Relaxed structures from a DFT study of Ru(EtCp)2 adsorbed on Ru(10-15) precovered with 5.9 NH per nm²

They can include metastable forms and reference structures, such as a clean host or a free molecule. Learned potentials proposed many of the starting structures, and made any amorphous part.

A slab (C14H28N10Ru101), relaxed in rev-vdW-DF2 with the first 50 atoms held:
153
Lattice="14.2115 0 0 -6.4626 11.9131 0 0 0 27.5" pbc="T T F"
Ru 7.378 0.919 6
Ru 6.086 3.301 6
Ru 4.793 5.684 6
Ru 3.501 8.067 6
Ru 2.208 10.449 6
Ru 0.273 0.148 6.134
Ru -1.02 2.53 6.134
Ru -2.312 4.913 6.134
Ru -3.605 7.296 6.134
Ru -4.897 9.678 6.134
Ru 4.793 1.058 6.803
Ru 3.501 3.441 6.803
Ru 2.208 5.824 6.803
Ru 0.916 8.206 6.803
Ru -0.377 10.589 6.803
Ru 11.899 0.287 6.937
Ru 10.607 2.67 6.937
Ru 9.314 5.053 6.937
Ru 8.022 7.435 6.937
Ru 6.729 9.818 6.937
Ru 2.208 1.198 7.607
Ru 0.916 3.581 7.607
Ru -0.377 5.963 7.607
Ru -1.669 8.346 7.607
Ru -2.962 10.729 7.607
Ru 9.314 0.427 7.741
Ru 8.022 2.81 7.741
Ru 6.729 5.192 7.741
Ru 5.437 7.575 7.741
Ru 4.144 9.957 7.741
Ru -0.377 1.338 8.41
Ru -1.669 3.72 8.41
Ru -2.962 6.103 8.41
Ru -4.254 8.485 8.41
Ru -5.547 10.868 8.41
Ru 6.729 0.567 8.544
Ru 5.437 2.949 8.544
Ru 4.144 5.332 8.544
Ru 2.852 7.714 8.544
Ru 1.559 10.097 8.544
Ru 11.25 1.477 9.214
Ru 9.957 3.86 9.214
Ru 8.665 6.242 9.214
Ru 7.372 8.625 9.214
Ru 6.08 11.008 9.214
Ru 4.144 0.706 9.348
Ru 2.852 3.089 9.348
Ru 1.559 5.471 9.348
Ru 0.267 7.854 9.348
Ru -1.026 10.237 9.348
Ru 8.645 1.612 10.019
Ru 7.404 3.994 10.019
Ru 6.079 6.406 10.011
Ru 4.789 8.766 10.006
Ru 3.508 11.154 10.027
Ru 1.579 0.84 10.13
Ru 0.266 3.237 10.134
Ru -1.023 5.604 10.135
Ru -2.3 7.988 10.106
Ru -3.616 10.392 10.126
Ru 6.093 1.748 10.786
Ru 4.78 4.121 10.784
Ru 3.5 6.521 10.785
Ru 2.203 8.895 10.79
Ru 0.897 11.305 10.805
Ru 13.173 0.974 10.926
Ru 11.893 3.361 10.934
Ru 10.566 5.733 10.932
Ru 9.279 8.12 10.922
Ru 8.032 10.519 10.935
Ru 3.462 1.9 11.633
Ru 2.204 4.199 11.594
Ru 0.865 6.661 11.649
Ru -0.445 9.016 11.615
Ru -1.706 11.364 11.573
Ru 7.97 5.87 11.737
Ru 9.311 3.558 11.79
Ru 6.74 8.238 11.817
Ru 10.641 1.101 11.854
Ru 5.444 10.69 11.854
Ru -2.979 9.171 12.296
Ru 0.972 2.066 12.381
Ru -0.267 4.47 12.443
Ru -1.691 6.865 12.361
Ru -4.15 11.603 12.352
Ru 6.636 3.66 12.497
Ru 5.375 5.918 12.456
Ru 2.703 10.766 12.492
Ru 7.84 1.222 12.659
Ru 4.01 8.313 12.655
N 9.501 2.117 13.169
Ru 11.302 4.643 13.207
Ru 2.859 6.138 13.25
Ru 9.922 6.957 13.172
N 5.656 9.212 13.2
Ru 8.741 9.294 13.187
Ru 5.32 1.365 13.305
Ru 12.652 2.173 13.267
Ru 4.21 3.792 13.283
Ru 1.585 8.601 13.271
Ru 7.46 11.795 13.268
N 11.787 0.213 13.377
N 7.948 7.418 13.398
Ru 0.237 10.917 13.367
N 0.866 5.767 13.552
N -5.067 11.01 14.046
H 9.789 2.239 14.145
N -1.3 3.936 14.105
N -2.628 6.437 14.099
N 0.158 1.617 14.179
H 7.407 7.186 14.242
H 5.998 9.375 14.158
H 0.367 6.239 14.325
H 4.856 11.862 14.253
N 3.061 7.821 14.408
H -2.183 9.743 14.721
H 7.97 5.416 14.787
C 4.709 0.039 14.926
C -1.438 10.529 14.886
Ru 6.429 2.874 14.972
H -0.875 4.132 15.021
H -2.281 6.674 15.036
H -4.674 11.249 14.965
H 3.683 0.379 15.11
H 0.506 1.83 15.123
H 3.1 10.52 15.137
H 10.02 3.774 15.264
H 3.38 8.018 15.363
C -0.136 10.312 15.433
C 7.464 4.791 15.519
C 5.863 0.748 15.553
H 5.328 5.522 15.551
C 0.486 11.599 15.556
H 0.276 9.349 15.74
H 8.667 0.891 15.78
C 6.087 4.829 15.912
C 2.852 10.78 16.184
C 1.8 11.88 16.226
C 9.608 3.557 16.274
C 8.128 3.759 16.255
H 9.864 2.515 16.529
H 5.596 1.119 16.563
H 2.499 9.857 16.671
H 3.772 11.099 16.699
C 5.883 3.789 16.883
H 10.089 5.56 16.985
C 7.146 3.137 17.083
H 11.385 4.362 17.245
H 8.051 0.215 17.287
C 10.295 4.514 17.26
H 4.949 3.565 17.393
H 7.331 2.307 17.762
H 9.937 4.354 18.288

A slab (C14H28N10Ru101), relaxed in rev-vdW-DF2 with the first 50 atoms held:
153
Lattice="14.2115 0 0 -6.4626 11.9131 0 0 0 27.5" pbc="T T F"
Ru 7.378 0.919 6
Ru 6.086 3.301 6
Ru 4.793 5.684 6
Ru 3.501 8.067 6
Ru 2.208 10.449 6
Ru 0.273 0.148 6.134
Ru -1.02 2.53 6.134
Ru -2.312 4.913 6.134
Ru -3.605 7.296 6.134
Ru -4.897 9.678 6.134
Ru 4.793 1.058 6.803
Ru 3.501 3.441 6.803
Ru 2.208 5.824 6.803
Ru 0.916 8.206 6.803
Ru -0.377 10.589 6.803
Ru 11.899 0.287 6.937
Ru 10.607 2.67 6.937
Ru 9.314 5.053 6.937
Ru 8.022 7.435 6.937
Ru 6.729 9.818 6.937
Ru 2.208 1.198 7.607
Ru 0.916 3.581 7.607
Ru -0.377 5.963 7.607
Ru -1.669 8.346 7.607
Ru -2.962 10.729 7.607
Ru 9.314 0.427 7.741
Ru 8.022 2.81 7.741
Ru 6.729 5.192 7.741
Ru 5.437 7.575 7.741
Ru 4.144 9.957 7.741
Ru -0.377 1.338 8.41
Ru -1.669 3.72 8.41
Ru -2.962 6.103 8.41
Ru -4.254 8.485 8.41
Ru -5.547 10.868 8.41
Ru 6.729 0.567 8.544
Ru 5.437 2.949 8.544
Ru 4.144 5.332 8.544
Ru 2.852 7.714 8.544
Ru 1.559 10.097 8.544
Ru 11.25 1.477 9.214
Ru 9.957 3.86 9.214
Ru 8.665 6.242 9.214
Ru 7.372 8.625 9.214
Ru 6.08 11.008 9.214
Ru 4.144 0.706 9.348
Ru 2.852 3.089 9.348
Ru 1.559 5.471 9.348
Ru 0.267 7.854 9.348
Ru -1.026 10.237 9.348
Ru 8.667 1.62 10.008
Ru 7.388 3.988 10.012
Ru 6.098 6.408 10.024
Ru 4.796 8.766 9.993
Ru 3.52 11.156 10.043
Ru 1.568 0.841 10.105
Ru 0.25 3.236 10.137
Ru -1.025 5.604 10.135
Ru -2.321 8.009 10.118
Ru -3.622 10.364 10.108
Ru 6.082 1.765 10.784
Ru 4.762 4.138 10.78
Ru 3.492 6.523 10.797
Ru 2.214 8.894 10.789
Ru 0.892 11.293 10.785
Ru 13.179 0.979 10.938
Ru 11.895 3.371 10.931
Ru 10.601 5.726 10.909
Ru 8.026 10.51 10.933
Ru 9.302 8.144 10.951
Ru 3.456 1.889 11.604
Ru 2.133 4.241 11.565
Ru 0.868 6.633 11.601
Ru -0.424 9.012 11.596
Ru -1.719 11.406 11.575
Ru 10.616 1.081 11.827
Ru 9.288 3.538 11.824
Ru 7.956 5.849 11.766
Ru 6.777 8.231 11.787
Ru 5.425 10.673 11.863
Ru 0.929 2.027 12.314
Ru -1.716 6.846 12.323
Ru -2.881 9.226 12.332
Ru -4.245 11.548 12.34
Ru -0.291 4.474 12.367
Ru 5.435 6.001 12.443
Ru 6.564 3.683 12.539
Ru 2.727 10.736 12.535
Ru 7.892 1.196 12.627
Ru 4.057 8.31 12.636
Ru 9.938 6.918 13.108
N 9.531 2.086 13.183
Ru 12.602 2.224 13.172
Ru 11.292 4.613 13.166
N 5.747 9.177 13.194
Ru 7.415 11.809 13.188
Ru 5.47 1.492 13.332
Ru 4.143 3.773 13.301
Ru 2.805 6.183 13.306
Ru 1.631 8.565 13.337
Ru 8.882 9.34 13.269
Ru 0.29 10.941 13.317
N 11.839 0.301 13.403
N 9.275 5.018 13.392
H 9.871 2.271 14.138
N -1.244 3.978 14.074
H 8.76 4.752 14.242
H 6.045 9.339 14.158
H 11.309 0.068 14.254
N 6.951 0.698 14.38
N 5.733 3.206 14.361
N 3.159 7.806 14.397
N 1.851 10.256 14.359
C -4.056 11.765 14.474
C 1.341 0.836 14.628
H -0.83 6.866 14.629
H 3.448 0.107 14.702
H 1.533 1.919 14.67
N 3.307 4.871 14.657
Ru -3.362 8.512 14.889
C -4.635 10.46 14.918
H -0.793 4.214 14.966
C 0.188 0.218 15.245
H 7.272 0.853 15.343
H 6.024 3.331 15.337
C -1.523 7.323 15.343
H 2.132 10.415 15.334
C 8.179 10.717 15.339
H 3.444 7.997 15.365
H 3.796 5.135 15.526
H -0.595 9.344 15.675
H 5.353 10.381 15.709
H 13.618 0.763 15.777
H -3.003 5.675 15.759
H 7.377 8.765 15.777
H -4.048 9.953 15.781
C -1.363 8.617 15.932
C -2.66 6.689 15.962
C 7.401 9.774 16.226
C 5.989 10.234 16.596
C -3.209 7.574 16.942
C -2.399 8.764 16.902
H 6.007 11.186 17.149
H 5.499 9.486 17.236
H 7.983 9.646 17.161
H 9.136 6.659 17.419
H -2.565 9.65 17.517
C 9.918 7.252 17.922
H 9.437 8.184 18.26
H 10.915 5.531 18.826
C 10.457 6.481 19.138
H -2.986 7.066 19.664
H 9.65 6.255 19.85

A slab (C14H28N10Ru101), relaxed in rev-vdW-DF2 with the first 50 atoms held:
153
Lattice="14.2115 0 0 -6.4626 11.9131 0 0 0 27.5" pbc="T T F"
Ru 7.378 0.919 6
Ru 6.086 3.301 6
Ru 4.793 5.684 6
Ru 3.501 8.067 6
Ru 2.208 10.449 6
Ru 0.273 0.148 6.134
Ru -1.02 2.53 6.134
Ru -2.312 4.913 6.134
Ru -3.605 7.296 6.134
Ru -4.897 9.678 6.134
Ru 4.793 1.058 6.803
Ru 3.501 3.441 6.803
Ru 2.208 5.824 6.803
Ru 0.916 8.206 6.803
Ru -0.377 10.589 6.803
Ru 11.899 0.287 6.937
Ru 10.607 2.67 6.937
Ru 9.314 5.053 6.937
Ru 8.022 7.435 6.937
Ru 6.729 9.818 6.937
Ru 2.208 1.198 7.607
Ru 0.916 3.581 7.607
Ru -0.377 5.963 7.607
Ru -1.669 8.346 7.607
Ru -2.962 10.729 7.607
Ru 9.314 0.427 7.741
Ru 8.022 2.81 7.741
Ru 6.729 5.192 7.741
Ru 5.437 7.575 7.741
Ru 4.144 9.957 7.741
Ru -0.377 1.338 8.41
Ru -1.669 3.72 8.41
Ru -2.962 6.103 8.41
Ru -4.254 8.485 8.41
Ru -5.547 10.868 8.41
Ru 6.729 0.567 8.544
Ru 5.437 2.949 8.544
Ru 4.144 5.332 8.544
Ru 2.852 7.714 8.544
Ru 1.559 10.097 8.544
Ru 11.25 1.477 9.214
Ru 9.957 3.86 9.214
Ru 8.665 6.242 9.214
Ru 7.372 8.625 9.214
Ru 6.08 11.008 9.214
Ru 4.144 0.706 9.348
Ru 2.852 3.089 9.348
Ru 1.559 5.471 9.348
Ru 0.267 7.854 9.348
Ru -1.026 10.237 9.348
Ru 8.644 1.618 10.013
Ru 7.397 4.004 10.02
Ru 6.075 6.397 9.995
Ru 4.789 8.768 10.001
Ru 3.5 11.151 10.031
Ru 1.573 0.841 10.131
Ru 0.274 3.24 10.127
Ru -1.024 5.608 10.141
Ru -2.304 7.994 10.123
Ru -3.613 10.385 10.128
Ru 6.089 1.748 10.776
Ru 4.768 4.119 10.779
Ru 3.498 6.526 10.785
Ru 2.201 8.905 10.782
Ru 0.895 11.306 10.813
Ru 13.171 0.977 10.93
Ru 11.903 3.37 10.93
Ru 10.573 5.727 10.936
Ru 9.291 8.13 10.915
Ru 8.023 10.526 10.935
Ru 3.449 1.905 11.629
Ru 2.176 4.228 11.626
Ru 0.865 6.64 11.593
Ru -0.45 9.035 11.617
Ru -1.702 11.355 11.59
Ru 10.634 1.105 11.847
Ru 9.308 3.559 11.784
Ru 7.994 5.887 11.78
Ru 6.738 8.261 11.837
Ru 5.441 10.689 11.857
Ru 0.97 2.068 12.388
Ru -0.283 4.465 12.372
Ru -1.607 6.854 12.373
Ru -2.957 9.176 12.367
Ru -4.16 11.611 12.351
Ru 6.616 3.635 12.496
Ru 5.358 5.908 12.46
Ru 2.706 10.762 12.491
Ru 7.855 1.245 12.642
Ru 3.988 8.329 12.649
Ru 5.355 1.402 13.246
N 9.514 2.13 13.172
Ru 11.306 4.612 13.197
Ru 2.832 6.163 13.24
Ru 1.546 8.499 13.239
N 5.634 9.223 13.214
Ru 8.73 9.309 13.246
Ru 12.641 2.18 13.268
Ru 4.202 3.774 13.281
Ru 9.966 6.964 13.256
N 7.867 7.323 13.333
Ru 7.43 11.79 13.268
N 11.774 0.227 13.37
Ru 0.28 10.944 13.392
N -5.116 11.078 14.031
H 9.825 2.266 14.14
N -1.247 3.955 14.061
N -2.554 6.347 14.072
N 0.135 1.612 14.177
H 7.366 7.141 14.212
N -3.821 8.706 14.173
H 5.96 9.396 14.175
H 4.847 11.885 14.25
N 3.062 7.805 14.398
H 7.879 5.441 14.822
H -1.76 9.599 14.873
H 3.964 0.225 14.964
Ru 6.463 2.828 14.99
H -0.838 4.152 14.982
H -2.209 6.573 15.012
C -1.089 10.434 15.041
H 3.297 10.535 15.027
H -4.72 11.278 14.958
C -1.442 11.836 14.96
H 0.48 1.807 15.124
H -3.569 8.848 15.16
H 10.001 3.821 15.278
H 3.385 7.986 15.355
C 0.255 10.335 15.515
C 6.085 0.739 15.636
H 8.951 0.996 15.612
C 7.402 4.795 15.554
H 5.235 5.42 15.583
C 0.78 11.66 15.584
H 0.762 9.411 15.797
C 6.024 4.76 15.939
C 8.594 0.094 16.132
C 3.183 10.906 16.065
C 9.605 3.67 16.306
C 8.117 3.797 16.289
H 4.16 11.27 16.422
H 9.911 2.667 16.643
H 5.791 0.966 16.686
H 2.908 10.038 16.685
H 9.999 5.746 16.836
C 5.869 3.704 16.905
C 7.165 3.123 17.11
H 8.461 0.398 17.191
H 11.348 4.634 17.192
C 10.252 4.738 17.201
H 4.948 3.432 17.414
H 7.39 2.302 17.787
H 9.904 4.653 18.241

A slab (C14H28N10Ru101), relaxed in rev-vdW-DF2 with the first 50 atoms held:
153
Lattice="14.2115 0 0 -6.4626 11.9131 0 0 0 27.5" pbc="T T F"
Ru 7.378 0.919 6
Ru 6.086 3.301 6
Ru 4.793 5.684 6
Ru 3.501 8.067 6
Ru 2.208 10.449 6
Ru 0.273 0.148 6.134
Ru -1.02 2.53 6.134
Ru -2.312 4.913 6.134
Ru -3.605 7.296 6.134
Ru -4.897 9.678 6.134
Ru 4.793 1.058 6.803
Ru 3.501 3.441 6.803
Ru 2.208 5.824 6.803
Ru 0.916 8.206 6.803
Ru -0.377 10.589 6.803
Ru 11.899 0.287 6.937
Ru 10.607 2.67 6.937
Ru 9.314 5.053 6.937
Ru 8.022 7.435 6.937
Ru 6.729 9.818 6.937
Ru 2.208 1.198 7.607
Ru 0.916 3.581 7.607
Ru -0.377 5.963 7.607
Ru -1.669 8.346 7.607
Ru -2.962 10.729 7.607
Ru 9.314 0.427 7.741
Ru 8.022 2.81 7.741
Ru 6.729 5.192 7.741
Ru 5.437 7.575 7.741
Ru 4.144 9.957 7.741
Ru -0.377 1.338 8.41
Ru -1.669 3.72 8.41
Ru -2.962 6.103 8.41
Ru -4.254 8.485 8.41
Ru -5.547 10.868 8.41
Ru 6.729 0.567 8.544
Ru 5.437 2.949 8.544
Ru 4.144 5.332 8.544
Ru 2.852 7.714 8.544
Ru 1.559 10.097 8.544
Ru 11.25 1.477 9.214
Ru 9.957 3.86 9.214
Ru 8.665 6.242 9.214
Ru 7.372 8.625 9.214
Ru 6.08 11.008 9.214
Ru 4.144 0.706 9.348
Ru 2.852 3.089 9.348
Ru 1.559 5.471 9.348
Ru 0.267 7.854 9.348
Ru -1.026 10.237 9.348
Ru 8.648 1.614 10.011
Ru 7.391 3.995 9.992
Ru 6.096 6.402 10.001
Ru 4.784 8.766 9.983
Ru 3.5 11.15 10.038
Ru 1.581 0.845 10.131
Ru 0.273 3.237 10.119
Ru -1.028 5.604 10.142
Ru -2.295 7.988 10.126
Ru -3.607 10.388 10.113
Ru 6.09 1.752 10.776
Ru 4.769 4.123 10.779
Ru 3.501 6.53 10.783
Ru 2.199 8.906 10.801
Ru 0.889 11.303 10.823
Ru 13.171 0.976 10.928
Ru 11.904 3.364 10.92
Ru 10.557 5.718 10.917
Ru 9.258 8.109 10.932
Ru 8.014 10.527 10.925
Ru 2.172 4.231 11.622
Ru 0.903 6.61 11.57
Ru -1.715 11.374 11.603
Ru 3.459 1.907 11.65
Ru 7.993 5.872 11.727
Ru -0.443 9.053 11.68
Ru 9.305 3.557 11.779
Ru 6.747 8.238 11.786
Ru 10.639 1.102 11.853
Ru 5.447 10.682 11.864
Ru -3.019 9.174 12.338
Ru 0.966 2.064 12.382
Ru -0.295 4.454 12.367
Ru 5.411 5.95 12.446
Ru -4.182 11.594 12.359
Ru 6.64 3.672 12.482
Ru -1.579 6.836 12.456
Ru 2.71 10.754 12.507
Ru 7.858 1.257 12.642
Ru 4.034 8.345 12.625
N 9.52 2.134 13.174
Ru 11.307 4.599 13.178
Ru 2.897 6.161 13.239
Ru 9.953 6.942 13.19
N 5.709 9.19 13.217
Ru 8.702 9.337 13.196
Ru 5.358 1.451 13.281
Ru 12.644 2.181 13.268
Ru 4.21 3.83 13.276
Ru 1.561 8.488 13.299
Ru 7.43 11.791 13.27
N 11.775 0.218 13.372
Ru 0.276 11.037 13.407
N -0.415 8.095 13.534
H 9.816 2.276 14.147
N -1.249 3.953 14.068
N -2.621 6.306 14.109
N -3.9 8.659 14.122
N -5.125 11.083 14.067
N 0.135 1.612 14.177
H 5.992 9.377 14.188
H -0.936 8.524 14.308
H 4.851 11.876 14.254
N 3.131 7.809 14.384
H 7.619 5.815 14.785
H -2.048 10.016 14.855
C 4.845 0.291 15.048
Ru 6.383 3.06 14.986
H -0.849 4.157 14.991
C -1.296 10.785 15.022
H -4.752 11.302 14.998
H 0.477 1.806 15.125
H 9.847 4.13 15.134
H -2.268 6.502 15.055
H -3.637 8.788 15.108
H 3.132 10.68 15.056
H 3.816 0.621 15.239
H 3.475 7.992 15.334
C 7.227 5.106 15.516
C 0.021 10.58 15.542
H 5.038 5.611 15.597
C 0.636 11.863 15.623
C 6 1.003 15.68
H 8.854 1.133 15.723
H 0.462 9.627 15.837
C 5.866 4.991 15.936
C 3.004 11.002 16.11
C 8.454 0.224 16.203
C 9.49 4.002 16.179
C 8.003 4.124 16.214
H 9.8 2.999 16.518
H 3.983 11.31 16.511
H 5.769 1.261 16.735
H 9.91 6.078 16.683
H 2.678 10.113 16.672
C 5.784 3.928 16.9
H 11.264 4.959 17.009
C 10.169 5.071 17.046
C 7.109 3.407 17.068
H 8.315 0.494 17.271
H 4.887 3.612 17.428
H 7.398 2.599 17.736
H 9.85 4.995 18.096

A slab (C14H28N10Ru101), relaxed in rev-vdW-DF2 with the first 50 atoms held:
153
Lattice="14.2115 0 0 -6.4626 11.9131 0 0 0 27.5" pbc="T T F"
Ru 7.378 0.919 6
Ru 6.086 3.301 6
Ru 4.793 5.684 6
Ru 3.501 8.067 6
Ru 2.208 10.449 6
Ru 0.273 0.148 6.134
Ru -1.02 2.53 6.134
Ru -2.312 4.913 6.134
Ru -3.605 7.296 6.134
Ru -4.897 9.678 6.134
Ru 4.793 1.058 6.803
Ru 3.501 3.441 6.803
Ru 2.208 5.824 6.803
Ru 0.916 8.206 6.803
Ru -0.377 10.589 6.803
Ru 11.899 0.287 6.937
Ru 10.607 2.67 6.937
Ru 9.314 5.053 6.937
Ru 8.022 7.435 6.937
Ru 6.729 9.818 6.937
Ru 2.208 1.198 7.607
Ru 0.916 3.581 7.607
Ru -0.377 5.963 7.607
Ru -1.669 8.346 7.607
Ru -2.962 10.729 7.607
Ru 9.314 0.427 7.741
Ru 8.022 2.81 7.741
Ru 6.729 5.192 7.741
Ru 5.437 7.575 7.741
Ru 4.144 9.957 7.741
Ru -0.377 1.338 8.41
Ru -1.669 3.72 8.41
Ru -2.962 6.103 8.41
Ru -4.254 8.485 8.41
Ru -5.547 10.868 8.41
Ru 6.729 0.567 8.544
Ru 5.437 2.949 8.544
Ru 4.144 5.332 8.544
Ru 2.852 7.714 8.544
Ru 1.559 10.097 8.544
Ru 11.25 1.477 9.214
Ru 9.957 3.86 9.214
Ru 8.665 6.242 9.214
Ru 7.372 8.625 9.214
Ru 6.08 11.008 9.214
Ru 4.144 0.706 9.348
Ru 2.852 3.089 9.348
Ru 1.559 5.471 9.348
Ru 0.267 7.854 9.348
Ru -1.026 10.237 9.348
Ru 8.68 1.637 10.019
Ru 7.378 3.992 9.994
Ru 6.098 6.389 10.034
Ru 4.786 8.77 10.014
Ru 3.513 11.131 10.017
Ru 1.573 0.831 10.142
Ru 0.264 3.238 10.121
Ru -1.028 5.611 10.132
Ru -2.302 7.984 10.119
Ru -3.628 10.39 10.132
Ru 6.082 1.761 10.792
Ru 4.791 4.13 10.79
Ru 3.485 6.528 10.778
Ru 2.214 8.907 10.794
Ru 0.897 11.289 10.768
Ru 13.166 0.969 10.936
Ru 11.864 3.356 10.94
Ru 10.609 5.764 10.925
Ru 9.28 8.119 10.943
Ru 8.025 10.526 10.938
Ru 3.462 1.889 11.604
Ru 2.141 4.229 11.606
Ru 0.863 6.625 11.594
Ru -0.434 9.037 11.608
Ru -1.746 11.386 11.594
Ru 10.56 1.089 11.753
Ru 9.355 3.472 11.8
Ru 8 5.909 11.829
Ru 6.75 8.233 11.828
Ru 5.41 10.68 11.835
Ru 0.905 2.045 12.312
Ru -2.957 9.182 12.309
Ru -0.293 4.429 12.376
Ru -1.6 6.871 12.368
Ru -4.155 11.628 12.377
Ru 7.976 1.207 12.464
Ru 5.315 5.967 12.481
Ru 2.687 10.806 12.555
Ru 6.597 3.568 12.657
Ru 4.017 8.301 12.658
Ru 12.544 2.169 13.181
N 8.293 4.43 13.197
Ru 11.382 4.615 13.207
Ru 2.803 6.152 13.227
Ru 9.987 7.018 13.197
N 5.662 9.218 13.194
Ru 8.767 9.324 13.213
Ru 0.241 10.948 13.22
Ru 7.402 11.793 13.208
Ru 5.453 1.384 13.253
Ru 4.151 3.807 13.274
Ru 1.585 8.591 13.333
N 11.86 0.278 13.392
N 7.995 7.43 13.427
N -5.14 11.113 14.05
N -1.182 3.853 14.088
N -2.564 6.425 14.082
H 6.026 9.391 14.142
H 8.591 4.625 14.16
H 11.364 0.025 14.255
H 7.474 7.139 14.265
N 1.77 10.358 14.337
N 5.645 3.038 14.391
N 3.1 7.738 14.402
H -0.748 4.026 15.002
H -2.154 6.682 14.987
H -4.727 11.34 14.961
H 4.338 10.108 15.306
H 2.066 10.474 15.32
H 5.935 3.184 15.364
H 3.386 7.945 15.367
H 9.556 0.58 15.679
H -0.269 10.828 16.081
C 4.375 10.708 16.214
C 10.162 0.051 16.416
H 1.112 8.574 16.504
H 5.476 1.199 16.743
H 7.246 1.044 16.894
C -0.304 11.095 17.152
C 6.283 0.698 17.298
C 5.083 10.392 17.419
C 1.308 9.057 17.461
H -1.3 10.773 17.51
H 5.704 9.514 17.586
C 10.454 0.492 17.746
Ru 2.941 10.483 17.845
C 0.733 10.302 17.892
H 10.089 1.411 18.198
H 6.219 1.014 18.35
C 4.849 11.438 18.377
H 2.714 7.621 18.479
C 2.153 8.552 18.503
C 1.24 10.561 19.213
H 12.917 0.117 19.636
C 2.108 9.484 19.591
C 5.472 11.533 19.738
H 0.995 11.424 19.828
H 5.685 10.513 20.1
H 10.931 1.418 20.466
H 2.634 9.387 20.538
C 11.096 0.374 20.769
H 3.649 11.814 20.892
H 11.599 0.389 21.746

A slab (C14H28N10Ru101), relaxed in rev-vdW-DF2 with the first 50 atoms held:
153
Lattice="14.2115 0 0 -6.4626 11.9131 0 0 0 27.5" pbc="T T F"
Ru 7.378 0.919 6
Ru 6.086 3.302 6
Ru 4.793 5.684 6
Ru 3.501 8.067 6
Ru 2.208 10.449 6
Ru 0.273 0.148 6.134
Ru -1.02 2.53 6.134
Ru -2.312 4.913 6.134
Ru -3.605 7.296 6.134
Ru -4.897 9.678 6.134
Ru 4.793 1.058 6.804
Ru 3.501 3.441 6.804
Ru 2.208 5.824 6.804
Ru 0.916 8.206 6.804
Ru -0.377 10.589 6.804
Ru 11.899 0.288 6.937
Ru 10.607 2.67 6.937
Ru 9.314 5.053 6.937
Ru 8.022 7.435 6.937
Ru 6.729 9.818 6.937
Ru 2.208 1.198 7.607
Ru 0.916 3.581 7.607
Ru -0.377 5.963 7.607
Ru -1.669 8.346 7.607
Ru -2.962 10.728 7.607
Ru 9.314 0.427 7.741
Ru 8.022 2.81 7.741
Ru 6.729 5.192 7.741
Ru 5.437 7.575 7.741
Ru 4.144 9.958 7.741
Ru -0.377 1.338 8.41
Ru -1.669 3.72 8.41
Ru -2.962 6.103 8.41
Ru -4.254 8.485 8.41
Ru -5.547 10.868 8.41
Ru 6.729 0.567 8.544
Ru 5.437 2.949 8.544
Ru 4.144 5.332 8.544
Ru 2.852 7.714 8.544
Ru 1.559 10.097 8.544
Ru 11.25 1.477 9.214
Ru 9.957 3.86 9.214
Ru 8.665 6.242 9.214
Ru 7.372 8.625 9.214
Ru 6.08 11.008 9.214
Ru 4.144 0.706 9.348
Ru 2.852 3.089 9.348
Ru 1.559 5.471 9.348
Ru 0.267 7.854 9.348
Ru -1.026 10.237 9.348
Ru 8.681 1.637 10.019
Ru 7.378 3.992 9.994
Ru 6.098 6.39 10.034
Ru 4.786 8.77 10.013
Ru 3.513 11.131 10.017
Ru 1.573 0.831 10.142
Ru 0.264 3.238 10.121
Ru -1.028 5.611 10.132
Ru -2.301 7.984 10.119
Ru -3.628 10.39 10.132
Ru 6.082 1.761 10.791
Ru 4.791 4.13 10.79
Ru 3.485 6.527 10.778
Ru 2.214 8.907 10.793
Ru 0.897 11.289 10.768
Ru 13.166 0.969 10.936
Ru 11.864 3.356 10.94
Ru 10.609 5.764 10.925
Ru 9.28 8.119 10.943
Ru 8.025 10.526 10.938
Ru 3.462 1.889 11.604
Ru 2.141 4.229 11.606
Ru 0.863 6.625 11.594
Ru -0.433 9.037 11.608
Ru -1.746 11.385 11.595
Ru 10.56 1.089 11.752
Ru 9.355 3.472 11.8
Ru 8 5.909 11.829
Ru 6.749 8.233 11.829
Ru 5.41 10.68 11.836
Ru 0.905 2.045 12.312
Ru -2.957 9.182 12.309
Ru -0.293 4.429 12.376
Ru -1.6 6.871 12.368
Ru -4.155 11.628 12.377
Ru 7.976 1.208 12.463
Ru 5.315 5.967 12.481
Ru 2.688 10.806 12.554
Ru 6.597 3.568 12.657
Ru 4.017 8.301 12.658
Ru 12.544 2.168 13.181
N 8.293 4.43 13.197
Ru 11.382 4.615 13.207
Ru 2.804 6.152 13.227
Ru 9.987 7.018 13.197
N 5.661 9.218 13.195
Ru 8.767 9.324 13.213
Ru 0.243 10.948 13.22
Ru 7.401 11.794 13.209
Ru 5.453 1.384 13.252
Ru 4.151 3.807 13.274
Ru 1.585 8.592 13.332
N 11.858 0.277 13.395
N 7.995 7.43 13.427
N -5.141 11.113 14.05
N -1.182 3.852 14.088
N -2.564 6.425 14.082
H 6.024 9.391 14.143
H 8.591 4.625 14.16
H 11.358 0.024 14.256
H 7.474 7.139 14.265
N 1.775 10.358 14.335
N 5.645 3.038 14.391
N 3.1 7.74 14.401
H -0.749 4.026 15.001
H -2.153 6.682 14.987
H -4.728 11.34 14.96
H 2.068 10.472 15.32
H 5.934 3.182 15.364
H 3.387 7.95 15.366
H 4.388 10.135 15.395
H 9.518 0.573 15.682
H -0.317 10.817 16.021
C 4.36 10.744 16.298
H 1.087 8.574 16.438
C 10.101 0.067 16.452
H 5.387 1.169 16.704
H 7.155 1.029 16.896
C -0.381 11.065 17.096
C 6.185 0.666 17.27
C 1.252 9.043 17.409
H -1.383 10.726 17.423
C 5.014 10.459 17.54
H 5.651 9.6 17.747
C 10.311 0.527 17.792
C 0.647 10.271 17.847
Ru 2.853 10.489 17.859
H 9.896 1.438 18.216
H 6.091 0.964 18.326
H 2.655 7.611 18.435
C 2.079 8.533 18.462
C 4.7 11.504 18.475
C 1.116 10.514 19.184
C 1.992 9.444 19.565
H 12.662 0.263 19.823
H 0.843 11.361 19.809
C 5.242 11.625 19.869
H 5.489 10.617 20.24
H 10.565 1.449 20.547
H 2.496 9.338 20.523
C 10.769 0.413 20.855
H 3.344 11.8 20.919
H 11.214 0.448 21.859
